Compound	Space group	Case	Functional	Remark	Result
Nb$_5$Ta$_6$(100)	C2/m	11.7 Å film	DFT-PBEsol	-	work function Φ 3.6 eV
Ca2MnRe3O16	Cm	-	DFT-PBEsol	doubtful: it includes the strain energy of another functional's geometry	formation energy from the elements -2.0 eV/atom
BaPtSrZn	R3m	potassium atom occupying a strontium lattice site, 1 in 7	DFT-r2SCAN	-	lattice parameter along the a axis 4.474 angstrom; c lattice constant 24.65 angstrom; average nearest-neighbor distance at the 6-coordinate dopant site 3.432 angstrom; change in cell volume per atom 0.531 %
ordered HfTa$_{0.5}$Nb$_{1.5}$C$_3$	P-3m1	neutral niobium vacancy (site 2 of 2), 48-atom cell, from the pure elements	vdW-DF-C09	doubtful: it includes the strain energy of another functional's geometry	E$_f$ 5.6 eV
CSe$_5$Y$_6$(010)	C2/m	17.8 Å film	DFT-r2SCAN	-	surface energy σ 0.9 J/m2
Ga2GeSe	I-42d	(110) surface, 8.1 Å film	DFT-HSE06	-	theoretical lowest direct bandgap 1.595 eV
ordered Sn$_{0.3}$Si$_{0.7}$	Imm2	neutral tin vacancy (site 2 of 3), 30-atom cell, Sn-rich	SevenNet-l3i5 (machine-learned potential)	-	E$_f$ 0.9 eV
InNZr$_2$ MAX phase	-	tungsten atom occupying a zirconium lattice site, 1 in 16	DFT-r2SCAN	-	substitution energy E$_{sub}$ 3.1 eV
beta-CNb$_2$(11-20)	-	5.4 Å film	DFT-PBEsol	-	density of states within about 0.2 eV of the Fermi energy 1.076 states/eV per atom
LiO$_6$Pb$_2$Sc	R3	-	DFT-PBEsol	-	modulus of rigidity (Hill average) 51.98 GPa; Young's modulus E in the Hill approximation 133.6 GPa; elastic stiffness constant C$_{11}$ 186.9 GPa; elastic stiffness constant C$_{12}$ 83.36 GPa
Hf6Zr2N	Fm-3m	(111) surface, 15.4 Å film	DFT-HSE06	-	density of states within about 0.2 eV of the Fermi energy 0.856 states/eV per atom
BaSrPbF6	Imm2	-	PET-MAD-S 1.6 (machine-learned potential)	-	formation energy from the elements -3.7 eV/atom
CaFe2Si2	I4/mmm	neutral Si vacancy, 25-atom cell	DFT-r2SCAN	-	density of states within about 0.4 eV of the Fermi energy 0.526 states/eV per atom; spin polarization near E$_F$ 1.04 %; total spin magnetic moment of the cell 22.41 Bohr magnetons; max. atomic spin moment m$_s$ 2.616 Bohr magnetons
Nb3MoAl4	I4mm	-	SevenNet-l3i5 (machine-learned potential)	-	polycrystalline shear wave velocity 2.753 km s⁻¹; Debye temperature from elastic constants 361.6 K
C$_2$CdCoO$_6$	R-3	sulfur atom occupying an oxygen lattice site, 1 in 24	DFT-r2SCAN	-	lattice parameter along the a axis 4.837 angstrom; c lattice constant 15.78 angstrom; average nearest-neighbor distance at the doped site 1.716 angstrom; change in cell volume per atom 3.342 %
Ba$_2$InO$_6$Os	Fm-3m	strontium atom occupying a barium lattice site, 1 in 8	DFT-HSE06	not the ground state	theoretical max. energy gap near E$_F$ 2.248 eV; theoretical occupied-unoccupied gap 2.248 eV; total spin magnetic moment of the cell 12 Bohr magnetons; max. atomic spin moment m$_s$ 1.657 Bohr magnetons
BaCuIr	C2/m	-	DFT-HSE06	-	density of states within about 0.2 eV of the Fermi energy 0.225 states/eV per atom
Ba$_3$Pb$_5$(100)	Cmcm	11.1 Å film	r2SCAN+SOC	-	theoretical bandgap energy 0.0 eV
shortite C$_3$Ca$_2$Na$_2$O$_9$	-	germanium atom occupying a carbon lattice site (site 1 of 2), 1 in 6	DFT-PBEsol	-	substitution energy E$_{sub}$ 1.8 eV
Y2Ge5	Pmmn	(100) surface, 3.9 Å film	PET-OMat-S (machine-learned potential)	-	surface energy σ 0.8 J/m2
ordered Ga$_{0.75}$Al$_{0.25}$P$_{0.25}$Sb$_{0.75}$(11-20)	P3m1	6.3 Å film	DFT-r2SCAN	-	surface energy σ 0.5 J/m2
CuPt$_2$(001)	Pnma	16.2 Å film	DFT-HSE06	-	density of states within about 0.2 eV of the Fermi energy 0.528 states/eV per atom
Co$_2$Sn$_3$Y$_3$(010)	C2/m	4.3 Å film	DFT-PBEsol	-	density of states within about 0.2 eV of the Fermi energy 0.832 states/eV per atom
rutile O$_2$Ru	-	palladium atom occupying a ruthenium lattice site, 1 in 8	vdW-DF2	-	density of states within about 0.4 eV of the Fermi energy 0.584 states/eV per atom